r2SCAN run on BiNb₆Ta (space group Pm-3, no. 200) finished: elastic constant (C11) = 295 GPa, elastic constant (C12) = 112 GPa, elastic constant (C44) = 76.0 GPa
r2SCAN run on Cr₈Fe (space group I4/mmm, no. 139) finished: mean Bader charge (Cr) = 0.07 e, mean Bader charge (Fe) = -0.58 e
HSE06 run on Mg₂MnNbO₆ (space group P1, no. 1) finished: sizes of the largest moments within atomic spheres (Mn) = 3.31 μB
r2SCAN run on C₂Hf₈O (space group C2/m, no. 12) finished: absorption of a small sphere in water (400 to 700 nm) = 16 μm²/μm³, absorption of a small sphere in water (700 to 1350 nm) = 6.6 μm²/μm³